DFT results

According to optB88-vdW//r2SCAN+rVV10, the reaction MoF5* + H2 → MoHF4* + HF on amorphous Ta2O5 with 4.7 OH nm⁻² after the reaction O-H* + MoF6 → O-MoF5* + HF (A = 1.27 nm² per cell) (remark: not checked against measurements; one patch of a glass that a learned potential made; the gaseous product is hardly bound there; the precursor's own reaction is doubtful; the slab has a lower form) has a reaction energy (from the separated reactants to the adsorbed products) of 1.13 eV.